1. bare NiAl(110), intact adsorbed HCOOH, coverage 1.08 per nm²: r2SCAN on r2SCAN+rVV10 geometries WF after adsorption 4.47 eV
2. Al2Cu (I4/mcm, No. 140), free-standing 0.8 nm thick (100) film, 8 atomic layers, Al termination on both faces, as-cut d_12 = 1.09 Å to the subsurface Al layer, ordered F overlayer on the top face, coverage 3.5 atoms nm⁻²: RPBE on rescaled r2SCAN geometries DOS at E_F per conductor atom 0.329 states/(eV atom)
3. bare Ru(0001), band of the wag of CH2 bonded to C and S (mixed with the rock of CH3 bonded to C; one mode per cell) at the reacting site after the step EtSH → SEt* + H* (EtSH dissociates at a bond to H), 1.0 nm² cell: rev-vdW-DF2 (remark: not checked against measurements; the product may have lower forms) infrared intensity per cell for polarization perpendicular to the surface 11 km/mol
4. layered hexagonal (held flat) GaN with Sr on 12.5% of the cation sites and Ti on 12.5% of the cation sites, stress-free, one quasi-random Ga36Sr6Ti6N48 cell: PBEsol (remark: not checked against measurements) a lattice parameter 3.446 Å, c-axis lattice parameter 4.717 Å
5. perovskite-structured CaZrO3, P21/m phase, (001) film, biaxial strain of -2%: r2SCAN+rVV10 (remark: not checked against measurements) strain energy relative to the unstrained cell 53.2 meV per formula unit, average biaxial stress (+ tensile, − compressive) -6.8 GPa
6. amorphous SiO2 with 4.1 OH per 100 Å² of surface, reaction [C5H13O2Si]* + Ru(chd)(CO)3 → [C5H13O2Si]Ru(chd)(CO)2* + CO (Ru(chd)(CO)3 = tricarbonyl(1,3-cyclohexadiene)ruthenium) at a full inhibitor layer of trimethoxy(propyl)silane (bound by Si(nPr)(OMe)3 + H* → SiC5H13O2* + CH4O; 2.8 per nm²), less one molecule per cell,, 1.45 nm² supercell, gas pressure 10 Pa: transition-state theory on HSE06-D3(BJ)//r2SCAN+rVV10 (remark: not checked against measurements; an unconfirmed saddle; one patch of a glass that a learned potential made; the separated products may be too high; the slab has a lower form; with estimated vibrations) common logarithm of the net per-site reaction rate in s⁻¹ at 150 °C, competition from other reactions ignored -16.2, common logarithm of the net per-site reaction rate in s⁻¹ at 250 °C, competition from other reactions ignored -13.5, common logarithm of the net per-site reaction rate in s⁻¹ at 350 °C, competition from other reactions ignored -11.5
7. amorphous oxide with a metal composition of In:Ga:Zn = 4:1:1, In atom (bonded to 6 O at 2.14 to 2.30 Å) (the higher in coupling of 2 such), non-defective cell, melt-quench realization 4: HSE06 on r2SCAN geometries (remark: such values missed their lab check, which had only other elements; a learned potential made the glass) ¹¹⁵In nuclear quadrupole coupling constant (C_Q) 98 MHz
8. t-Hf0.5Zr0.5O2:Lu (P42/nmc) with 6.25% Lu on the cation sublattice and 1.56% charge-compensating V_O on the O sublattice, epitaxial constraint: polar phase (001), biaxial strain -2%, orientation of lowest energy for this phase, 1 SQS, Hf15Zr15Lu2O63: LDA (remark: the same calculation in r2SCAN+rVV10 missed its lab check) direction-averaged clamped-strain static permittivity 33.9, static permittivity normal to the film at fixed strain, with its fourfold axis in the film's plane 41.0, ε_min^S (static, smallest principal value) 21.7, ε_2^S (static, ε_1^S ≤ ε_2^S ≤ ε_3^S, principal values) 38.0, highest principal static relative permittivity at constant strain 41.8
9. bare (111)-oriented iridium surface, Cl atom (bonded to Ta) of intact adsorbed TaCl5, coverage 0.98 × 10¹⁴ cm⁻²: r2SCAN ΔSCF on r2SCAN+rVV10 geometries (remark: not checked against measurements) initial-state part of the Cl 2p3/2 shift (relative to Cl bonded to Ta in gaseous TaCl5, 2.27 Å from its heavy neighbour, after adding the adsorbate-free surface's work function) -0.79 eV
10. RuH2(PF3)4* → RuH(PF3)4* + H* step on ruthenium/silicon-terminated CsCl-type RuSi(110): harmonic transition-state theory on RPBE//rev-vdW-DF2 log10 of the backward rate constant in site⁻¹ s⁻¹ at 300 °C and unit coverages 9.4, log10 of the reaction probability per incident gas molecule at 300 °C -17.8
11. reaction Co(acac)* → Co* + acac* on Al/Co-terminated CoAl(110), acac: acetylacetonate: optB88-vdW//rev-vdW-DF2 (remark: this method puts whole depositions too far uphill; the program warned about an electronic state) reaction energy for separately adsorbed reactants and products 0.07 eV
12. a-InGaZnO4 at a low density of 4.75 g/cm³, In atom (with a share of the trapped electrons; neighbours O at 2.28 and 2.30 Å; nearest metal Zn at 3.41 Å; 3.56 Å from the defect) at interstitial H (charge -1; as a hydroxyl; nearest metals Ga at 2.3 Å, In at 2.6 Å, Zn at 3.0 Å, Ga at 3.1 Å and In at 3.1 Å): LAK on r2SCAN geometries (remark: such values missed their lab check, which had only other elements; a learned potential made the glass; metals trap two of the electrons, and in HSE06 such forms are almost never as stable as charge +1) ¹¹⁵In nuclear quadrupole coupling constant (C_Q) 291 MHz, η (EFG) 0.25